HfTa2C3 in I4/mmm by LDA => density of states within about 0.2 eV of the Fermi level 0.281 states/eV per atom
lanthanum disilicide in I4/mmm by SCAN => density of states within about 0.2 eV of the Fermi level 0.374 states/eV per atom, mean Fermi velocity 7.742 10⁵ m/s
rock-salt ScAs in Fm-3m, at 15 GPa by LDA => density of states within about 0.2 eV of the Fermi level 0.138 states/eV per atom, shear modulus (Hill average) 75.38 GPa, Young's modulus (Hill average) 194.8 GPa, elastic constant C11 374.2 GPa, elastic constant C12 46.71 GPa, elastic constant C44 42.16 GPa
Ti2RuAl in P4/mmm, constrained to the Ti2RuCu lattice by PBE => density of states within about 0.2 eV of the Fermi level 0.922 states/eV per atom, mean Fermi velocity 2.244 10⁵ m/s
RhPtAl2 in P4/mmm by RPBE => density of states within about 0.2 eV of the Fermi level 0.389 states/eV per atom, mean Fermi velocity 5.846 10⁵ m/s
NbRh in P4/mmm by r2SCAN => density of states within about 0.2 eV of the Fermi level 0.781 states/eV per atom, mean Fermi velocity 6.374 10⁵ m/s, Drude plasma energy (mean over directions) 7.691 eV, Drude plasma energy (in the basal plane) 7.643 eV, Drude plasma energy (along c) 7.787 eV, resistivity times mean free path, ρλ (mean over directions) 5.787 10⁻¹⁶ Ω m²
Hf2ZrC2N in P3m1 by r2SCAN => density of states within about 0.2 eV of the Fermi level 0.153 states/eV per atom, shear modulus (Hill average) 194.7 GPa, Young's modulus (Hill average) 464.0 GPa, elastic constant C11 511.4 GPa, elastic constant C12 121.0 GPa, elastic constant C13 123.1 GPa
γ-titanium aluminide by PBEsol => density of states within about 0.2 eV of the Fermi level 0.896 states/eV per atom, mean Fermi velocity 3.742 10⁵ m/s, Drude plasma energy (mean over directions) 4.940 eV, Drude plasma energy (in the basal plane) 5.130 eV, Drude plasma energy (along c) 4.537 eV, resistivity times mean free path, ρλ (mean over directions) 8.622 10⁻¹⁶ Ω m²